Simulation summary

Formula & Space group & System & Functional & Remark & Result \\
\hline
InSc$_4$N$_5$ & I4/m & - & DFT (PBEsol) & - & energy of formation -1.62 eV/atom \\
Ag$_2$Tl$_2$Rb$_3$CsTe$_4$ & Pm & - & hybrid DFT (HSE06) & - & energy of formation -0.73 eV/atom \\
La6LuScO2 & Fm-3m & -0.5% biaxial strain in the (001) plane & DFT (PBEsol) & - & density of states within about 0.2 eV of the Fermi level 0.844 states/eV per atom; energy relative to the unstrained cell 0.439 meV/atom; mean in-plane stress, positive in tension -0.553 GPa \\
CdSiN$_2$ & I$\bar{4}$2d & 6 GPa & M06-HF & - & calculated smallest direct gap 10.52 eV \\
BeZn2O3 & Cmc21 & - & DFT (r2SCAN) & - & density 5.283 g/cm³; mean distance to the nearest neighbour 1.758 Å; lattice constant a 9.183 Å; lattice constant b 5.293 Å; lattice constant c 4.857 Å; mean distance from Be to its 4 nearest neighbours 1.658 Å \\
Sc4Se3STe2 & C2 & +2% biaxial strain in the (010) plane, other dimensions held & DFT (r2SCAN) & without LO-TO splitting & top optical phonon 282 cm-1 \\
Al$_2$IrRhBa & I$\bar{4}$m2 & - & PBEsol+DMFT & - & calculated band gap 0.00 eV \\
Sc6Ir3RuTl2 & I4mm & - & DFT (PBEsol) & - & density of states within about 0.4 eV of the Fermi level 0.424 states/eV per atom; highest zone-centre vibration of the computed cell 318.8 cm⁻¹; energy of mixing from Sc3Ru2Tl and Sc3Ir2Tl in the P4/mmm structure -10.97 meV/atom \\
CuInSiTe3Se & P1 & - & DFT-LDA & - & hole mass (harmonic mean over directions) 0.203 m_e \\
FeTi$_2$ & Cmcm & - & HSE12s & - & calculated band gap 0.00 eV \\
silver tetraiodozincate & P$\bar{4}$2m & - & optB88-vdW & - & lowest optical phonon at the zone centre (negative if imaginary) 18.50 cm⁻¹ \\
Be$_5$STe$_4$ & R3m & biaxially strained by +2% in the (10$\bar{1}$0) plane & DFT (PBEsol) & - & lowest optical phonon at the zone centre (negative if imaginary) 47.25 cm⁻¹ \\
Ca6Cu2AuBi3 & Immm & - & DFT (PBEsol) & - & volume 25.8 Å³/atom \\
Al2PAs & R3m & - & DFT (PBEsol) & - & hole mass (harmonic mean over directions) 0.280 m_e; shear modulus (Hill average) 42.71 GPa; Young's modulus (Hill average) 108.6 GPa; elastic constant C11 144.5 GPa; elastic constant C12 51.10 GPa \\
CoNbSi$_2$ & P4/nmm & - & HSE12s & - & lowest optical phonon at the zone centre (negative if imaginary) 151.0 cm⁻¹ \\
Al$_3$CuRhPt & Pmm2 & - & r²SCAN+SOC & - & density of states within about 0.2 eV of the Fermi level 0.425 states/eV per atom \\